We ran r2SCAN meta-GGA on an O atom (bonded to 1 In, 1 Ga and 1 Zn; 2.76 Å from the defect) at an O vacancy holding two H (charge 0; as two H on metals; the missing O was bonded to 2 In and 2 Zn; nearest metals Zn at 2.0 Å, In at 2.1 Å, In at 2.2 Å, Zn at 2.5 Å and Zn at 3.4 Å) in amorphous phase of In-Ga-Zn-O with 2:1:1 cation stoichiometry (remark: such values missed their lab check; a learned potential made the glass) and found that its ¹⁷O quadrupole coupling constant (C_Q) is 4.34 MHz and its asymmetry parameter of the nuclear quadrupole interaction is 0.46.
When an O atom (bonded to 1 In and 2 Ga; 2.87 Å from the defect) at an O vacancy holding one H (charge -1; as H on metal; the missing O was bonded to 1 In and 2 Ga; nearest metals In at 1.6 Å, Ga at 1.7 Å, Ga at 2.0 Å, Zn at 3.4 Å and In at 3.8 Å) in amorphous phase of In-Ga-Zn-O with 1:2:1 cation stoichiometry is calculated with LAK on r²SCAN geometries (remark: such values missed their lab check; a learned potential made the glass; metals trap two of the electrons, and in HSE06 such forms are almost never as stable as charge +1), the ¹⁷O quadrupole coupling constant (C_Q) is 5.24 MHz.
We ran r²SCAN with semicore states on an O atom (bonded to 1 In, 2 Ga and 1 Zn at 1.86 to 2.29 Å) in reduced-density amorphous InGaZnO4 (ρ = 5.53 g cm⁻³) (melt-quench model no. 4, without defects) (remark: such values missed their lab check; a learned potential made the glass) and found that its ¹⁷O quadrupole coupling constant (C_Q) is -1.70 MHz.
When an O atom (bonded to 3 In and 1 Zn; 2.89 Å from the defect) at interstitial H (charge +1; as a hydroxyl; nearest metals Ga at 2.4 Å, In at 2.6 Å, Zn at 2.6 Å, Ga at 2.8 Å and In at 3.1 Å) in amorphous In-Ga-Zn oxide (In:Ga:Zn = 3:2:1) is calculated with HSE06 on r²SCAN geometries (remark: such values missed their lab check; a learned potential made the glass), the ¹⁷O quadrupole coupling constant (C_Q) is 1.54 MHz.
When an O atom (bonded to 1 In, 1 Ga and 1 Zn; 3.12 Å from the defect) at an O vacancy (charge +2; the missing O was bonded to 2 In, 1 Ga and 1 Zn; nearest metals Ga at 2.1 Å, In at 2.3 Å, Zn at 2.5 Å, In at 2.7 Å and Ga at 3.6 Å) in amorphous phase of In-Ga-Zn-O with 1:3:2 cation stoichiometry is calculated with r2SCAN meta-GGA (remark: such values missed their lab check; a learned potential made the glass; includes a lasting rearrangement of the glass), the ¹⁷O quadrupole coupling constant (C_Q) is 4.95 MHz and the asymmetry parameter of the nuclear quadrupole interaction is 0.70.
When an O atom (bonded to 2 In and 1 Ga; 2.31 Å from the defect) at an O vacancy (charge +2; the missing O was bonded to 2 In, 1 Ga and 1 Zn; nearest metals In at 2.2 Å, Ga at 2.3 Å, In at 2.3 Å, Zn at 2.9 Å and Zn at 3.4 Å) in amorphous In-Ga-Zn oxide (In:Ga:Zn = 2:1:3) is calculated with r2SCAN meta-GGA (remark: such values missed their lab check; a learned potential made the glass; includes a lasting rearrangement of the glass), the ¹⁷O quadrupole coupling constant (C_Q) is 4.36 MHz and the asymmetry parameter of the nuclear quadrupole interaction is 0.52.
When an O atom (bonded to 3 In; 3.53 Å from the defect) at interstitial H (charge -1; as H on metal; nearest metals Zn at 1.7 Å, Zn at 1.7 Å, In at 3.0 Å, In at 3.2 Å and Ga at 3.3 Å) in amorphous phase of In-Ga-Zn-O with 3:1:2 cation stoichiometry is calculated with r2SCAN meta-GGA (remark: such values missed their lab check; a learned potential made the glass; the structure isn't a minimum in HSE06; usually not the lowest form at this charge; includes a lasting rearrangement of the glass), the ¹⁷O quadrupole coupling constant (C_Q) is 5.98 MHz and the asymmetry parameter of the nuclear quadrupole interaction is 0.50.
We ran HSE06 on r²SCAN geometries on an O atom (bonded to 4 In; 3.34 Å from the defect) at an O vacancy holding one H (charge +1; as H on metal; the missing O was bonded to 2 In and 2 Zn; nearest metals Zn at 1.8 Å, Zn at 1.9 Å, In at 2.0 Å, In at 2.6 Å and In at 3.7 Å) in amorphous phase of In-Ga-Zn-O with 4:2:3 cation stoichiometry (remark: such values missed their lab check; a learned potential made the glass) and found that its ¹⁷O quadrupole coupling constant (C_Q) is 2.69 MHz.
We ran LAK on r²SCAN geometries on an O atom (bonded to 3 Ga; 3.28 Å from the defect) at an O vacancy (charge +2; the missing O was bonded to 3 Ga; nearest metals Ga at 2.0 Å, Ga at 2.2 Å, Ga at 2.4 Å, Zn at 3.1 Å and Ga at 3.1 Å) in a-Ga-Zn-O (cation ratio Ga:Zn = 2:1) (remark: such values missed their lab check; a learned potential made the glass) and found that its ¹⁷O quadrupole coupling constant (C_Q) is 4.41 MHz.
When an O atom (bonded to 1 In and 3 Ga; 3.28 Å from the defect) at an O vacancy (charge +2; the missing O was bonded to 3 In and 1 Ga; nearest metals Ga at 2.0 Å, In at 2.3 Å, In at 2.5 Å, In at 2.7 Å and In at 3.3 Å) in a-In-Ga-O (cation ratio In:Ga = 1:1) is calculated with r2SCAN meta-GGA (remark: such values missed their lab check; a learned potential made the glass), the ¹⁷O quadrupole coupling constant (C_Q) is -2.79 MHz and the asymmetry parameter of the nuclear quadrupole interaction is 0.46.
We ran r2SCAN meta-GGA on an O atom (bonded to 4 In at 2.18 to 2.33 Å) in amorphous In-Ga-Zn oxide (In:Ga:Zn = 5:1:3) (defect-free, quenched sample 4) (remark: such values missed their lab check; a learned potential made the glass) and found that its ¹⁷O quadrupole coupling constant (C_Q) is 2.14 MHz and its asymmetry parameter of the nuclear quadrupole interaction is 0.45.
We ran HSE06 on r²SCAN geometries on an O atom (bonded to 4 In; 2.67 Å from the defect) at an O vacancy holding two H (charge +2; as one H on metal and a hydroxyl; the missing O was bonded to 4 In; nearest metals In at 1.9 Å, In at 2.2 Å, In at 2.3 Å, In at 2.5 Å and In at 3.7 Å) in amorphous In2O3 (remark: such values missed their lab check; a learned potential made the glass) and found that its ¹⁷O quadrupole coupling constant (C_Q) is 3.40 MHz.
When an O atom (bonded to 4 In at 2.11 to 2.46 Å) in a-In-Zn-O (cation ratio In:Zn = 1:1) (melt-quench model no. 3, without defects) is calculated with r²SCAN with semicore states (remark: such values missed their lab check; a learned potential made the glass), the ¹⁷O quadrupole coupling constant (C_Q) is 2.64 MHz.
We ran r²SCAN with semicore states on an O atom (bonded to 1 In, 1 Ga and 1 Zn at 1.82 to 2.15 Å) in amorphous In-Ga-Zn oxide (In:Ga:Zn = 2:1:2) (defect-free, quenched sample 4) (remark: such values missed their lab check; a learned potential made the glass) and found that its ¹⁷O quadrupole coupling constant (C_Q) is 6.04 MHz.
We ran HSE06 on r²SCAN geometries on an O atom (neighbours In at 2.03 Å (which has 4 O), Zn at 2.13 Å (4 O), Zn at 2.13 Å (4 O), In at 2.44 Å (6 O); 2.6 Å from the defect) at an O vacancy holding one H (charge +1; as H on metal; the missing O was bonded to 3 In and 1 Zn; nearest metals Zn at 1.9 Å, In at 2.2 Å, In at 2.3 Å, In at 2.7 Å and Zn at 3.6 Å) in amorphous phase of In-Ga-Zn-O with 1:1:2 cation stoichiometry (remark: such values missed their lab check; a learned potential made the glass; includes a lasting rearrangement of the glass) and found that its ¹⁷O quadrupole coupling constant (C_Q) is -3.76 MHz and its asymmetry parameter of the nuclear quadrupole interaction is 0.39.
We ran LAK on r²SCAN geometries on an O atom (bonded to 2 In and 2 Ga at 1.90 to 2.37 Å) in amorphous phase of In-Ga-Zn-O with 2:3:1 cation stoichiometry (melt-quench model no. 2, without defects) (remark: such values missed their lab check; a learned potential made the glass) and found that its ¹⁷O quadrupole coupling constant (C_Q) is -2.74 MHz.
We ran r²SCAN with semicore states on an O atom (bonded to 1 In and 2 Ga at 1.85 to 2.07 Å) (the higher in coupling of 2 such) in a-In-Ga-O (cation ratio In:Ga = 1:2) (melt-quench model no. 1, without defects) (remark: such values missed their lab check; a learned potential made the glass) and found that its ¹⁷O quadrupole coupling constant (C_Q) is 6.53 MHz.
We ran r2SCAN meta-GGA on an O atom (bonded to 1 Ga and 2 Zn at 1.82 to 1.92 Å) in amorphous phase of In-Ga-Zn-O with 1:1:4 cation stoichiometry (melt-quench model no. 4, without defects) (remark: such values missed their lab check; a learned potential made the glass) and found that its ¹⁷O quadrupole coupling constant (C_Q) is 5.23 MHz and its asymmetry parameter of the nuclear quadrupole interaction is 0.56.
We ran r2SCAN meta-GGA on an O atom (bonded to 3 Ga at 1.81 to 1.98 Å) in amorphous phase of In-Ga-Zn-O with 1:4:1 cation stoichiometry (melt-quench model no. 1, without defects) (remark: such values missed their lab check; a learned potential made the glass; the sign means little, as η is near 1) and found that its ¹⁷O quadrupole coupling constant (C_Q) is 4.16 MHz and its asymmetry parameter of the nuclear quadrupole interaction is 0.93.
We ran LAK on r²SCAN geometries on an O atom (bonded to 3 In and 1 Zn at 1.99 to 2.17 Å) in amorphous In-Zn oxide (In:Zn = 2:1) (defect-free, quenched sample 1) (remark: such values missed their lab check; a learned potential made the glass) and found that its ¹⁷O quadrupole coupling constant (C_Q) is 1.23 MHz.
When an O atom (neighbours Ga at 1.92 Å (which has 5 O), In at 2.25 Å (5 O), In at 2.27 Å (5 O), In at 2.43 Å (6 O), In at 2.51 Å (6 O); 2.55 Å from the defect) at interstitial H (charge -1; as H on metal; nearest metals In at 2.1 Å, In at 2.2 Å, In at 2.2 Å, In at 2.9 Å and Zn at 2.9 Å) in amorphous phase of In-Ga-Zn-O with 5:1:6 cation stoichiometry is calculated with LAK on r²SCAN geometries (remark: such values missed their lab check; a learned potential made the glass; usually not the lowest form at this charge; the sign means little, as η is near 1), the ¹⁷O quadrupole coupling constant (C_Q) is 1.91 MHz and the asymmetry parameter of the nuclear quadrupole interaction is 0.95.
When an O atom (bonded to 1 In and 3 Zn; 3.90 Å from the defect) at interstitial H (charge +1; as a hydroxyl; nearest metals Zn at 2.4 Å, Zn at 2.5 Å, Zn at 2.6 Å, In at 2.7 Å and Zn at 2.8 Å) in a-In-Zn-O (cation ratio In:Zn = 1:3) is calculated with LAK on r²SCAN geometries (remark: such values missed their lab check; a learned potential made the glass; includes a lasting rearrangement of the glass), the ¹⁷O quadrupole coupling constant (C_Q) is 1.85 MHz.
When an O atom (bonded to 3 In; to 3 In and 1 Zn without the defect; 2.61 Å from the defect) at an O vacancy (charge +2; the missing O was bonded to 3 In; nearest metals In at 1.9 Å, In at 2.2 Å, In at 2.6 Å, In at 3.5 Å and In at 3.7 Å) in amorphous phase of In-Ga-Zn-O with 10:1:1 cation stoichiometry is calculated with r2SCAN meta-GGA (remark: such values missed their lab check; a learned potential made the glass; the structure isn't a minimum in HSE06; includes a lasting rearrangement of the glass), the ¹⁷O quadrupole coupling constant (C_Q) is 4.74 MHz and the asymmetry parameter of the nuclear quadrupole interaction is 0.35.
We ran HSE06 on r²SCAN geometries on an O atom (of a hydroxyl; neighbours Ga at 1.88 Å (which has 4 O), In at 2.14 Å (6 O); H at 0.973 Å; 0.97 Å from the defect) at interstitial H (charge +1; as a hydroxyl; nearest metals Ga at 2.4 Å, Ga at 2.6 Å, In at 2.7 Å, Ga at 2.9 Å and Ga at 3.6 Å) in a-In-Ga-O (cation ratio In:Ga = 1:5) (remark: such values missed their lab check; a learned potential made the glass; the sign means little, as η is near 1) and found that its ¹⁷O quadrupole coupling constant (C_Q) is 6.24 MHz and its asymmetry parameter of the nuclear quadrupole interaction is 0.95.